Simulation summary

Q: What does r2SCAN meta-GGA give for AuSc3Si3 in Pnma, #62?
A: The Sc 3d electron count per atom (filled states) is 2.0, the centre of gravity of the occupied Sc 3d states with respect to the Fermi energy is -2.11 eV, the Au 5d electron count per atom (filled states) is 9.5, the centre of gravity of the occupied Au 5d states with respect to the Fermi energy is -6.10 eV, the Si 3p electron count per atom (filled states) is 3.2 and the centre of gravity of the occupied Si 3p states with respect to the Fermi energy is -3.68 eV.

Q: What does r2SCAN+rVV10 give for Y6SbSe5 in C2/m?
A: The Y 4d electron count per atom (filled states) is 2.2, the Sb 5s electron count per atom (filled states) is 1.5, the centre of gravity of the occupied Sb 5s states with respect to the Fermi energy is -10.26 eV, the Sb 5p electron count per atom (filled states) is 3.9, the centre of gravity of the occupied Sb 5p states with respect to the Fermi energy is -3.13 eV and the Se 4p electron count per atom (filled states) is 4.6.